formula; space group; functional; remark; mean density of states in a window of roughly ±0.2 eV centred on E_F [states/eV per atom]
Au6InSb; Pmm2, No. 25; DFT-LDA; doubtful: the k-mesh, or the interpolation on it, may be too coarse; 0.314